| Formula | Symmetry | Case | Functional | Result |
|---|---|---|---|---|
| niobium monophosphide (NbP) | I4$_1$md, tetragonal | (110) slab, 7.1 Å thin film | PBE | nearest-neighbor distance averaged over all atoms 2.465 angstrom; height difference between the highest and lowest nuclei in the film 6.029 angstrom; minimum interatomic distance 2.390 angstrom |
| rutile vanadium(IV) oxide | P4$_2$/mnm, tetragonal | (100) slab, 9.2 Å thin film | PBE | nearest-neighbor distance averaged over all atoms 1.843 angstrom; height difference between the highest and lowest nuclei in the film 8.847 angstrom; minimum interatomic distance 1.757 angstrom |
| Mo2Te3Se | - | sheet | PBEsol | nearest-neighbor distance averaged over all atoms 2.629 angstrom; z$_{max}$ − z$_{min}$ of the atomic positions 3.908 angstrom; a-axis lattice constant 3.322 angstrom; lattice parameter b 6.281 angstrom; average distance between Te and its 3 nearest neighbours 2.761 angstrom; average distance between Se and its 3 nearest neighbours 2.503 angstrom |
| CoTiSi | P-62m, hexagonal | (10-10) slab, 5.2 Å thin film | PBEsol | nearest-neighbor distance averaged over all atoms 2.390 angstrom; height difference between the highest and lowest nuclei in the film 4.240 angstrom; minimum interatomic distance 2.308 angstrom |
| MnRuP2 | Pmc21 | (010) surface, 18.3 Å film | PBE | nearest-neighbor distance averaged over all atoms 2.260 angstrom; height difference between the highest and lowest nuclei in the film 17.27 angstrom; minimum interatomic distance 2.236 angstrom |
| Li3InGa | - | (11-20) film, about 9 Å thick, with Al for the outermost In | PBE | nearest-neighbor distance averaged over all atoms 2.716 angstrom; z$_{max}$ − z$_{min}$ of the atomic positions 7.446 angstrom; distance from a substituted site to the nearest host atom in the film 2.605 angstrom |
| MgCdCl4 | C2/m, monoclinic | ultrathin sheet, thickness of 3 layers | PBE+D3(BJ) | nearest-neighbor distance averaged over all atoms 2.540 angstrom; z$_{max}$ − z$_{min}$ of the atomic positions 14.62 angstrom; average spacing between neighboring layers 5.872 angstrom |
| SnGeSeTe | Pmc2$_1$, orthorhombic | 2D form, 3 monolayers | rev-vdW-DF2 | nearest-neighbor distance averaged over all atoms 2.721 angstrom; z$_{max}$ − z$_{min}$ of the atomic positions 14.31 angstrom; average spacing between neighboring layers 5.689 angstrom |
| PdRh | P4/mmm, tetragonal | (110) slab, 7.7 Å thin film | PBEsol | nearest-neighbor distance averaged over all atoms 2.644 angstrom; height difference between the highest and lowest nuclei in the film 5.790 angstrom; minimum interatomic distance 2.623 angstrom |
| AlNaGe | P4/nmm, tetragonal | (100) slab, 10.4 Å thin film | r2SCAN | nearest-neighbor distance averaged over all atoms 2.736 angstrom; height difference between the highest and lowest nuclei in the film 8.482 angstrom; minimum interatomic distance 2.468 angstrom |
| ditantalum pentoxide (Ta$_2$O$_5$) | Cmmm, orthorhombic | (010) slab, 19.3 Å thin film | LDA | nearest-neighbor distance averaged over all atoms 1.923 angstrom; height difference between the highest and lowest nuclei in the film 17.42 angstrom; minimum interatomic distance 1.872 angstrom |
| RuNi | R-3m | (11-20) surface, 9.2 Å film | PBE | nearest-neighbor distance averaged over all atoms 2.507 angstrom; height difference between the highest and lowest nuclei in the film 7.637 angstrom; minimum interatomic distance 2.473 angstrom |
| WSiC2 | P3m1 | (11-20) surface, 7.7 Å film | PBEsol | nearest-neighbor distance averaged over all atoms 1.891 angstrom; height difference between the highest and lowest nuclei in the film 6.370 angstrom; minimum interatomic distance 1.811 angstrom |
| ZnMgTe$_2$ | Pmn2$_1$, orthorhombic | (100) slab, 6.7 Å thin film | PBE | nearest-neighbor distance averaged over all atoms 2.661 angstrom; height difference between the highest and lowest nuclei in the film 4.919 angstrom; minimum interatomic distance 2.587 angstrom |
| ReMgN$_2$ | P6$_3$/mmc, hexagonal | (11-20) slab, 7.2 Å thin film | r2SCAN | nearest-neighbor distance averaged over all atoms 2.043 angstrom; height difference between the highest and lowest nuclei in the film 6.192 angstrom; minimum interatomic distance 1.949 angstrom |
| MoSiC$_2$ | R3m, rhombohedral | (11-20) slab, 6.2 Å thin film | PBE | nearest-neighbor distance averaged over all atoms 1.882 angstrom; height difference between the highest and lowest nuclei in the film 4.847 angstrom; minimum interatomic distance 1.811 angstrom |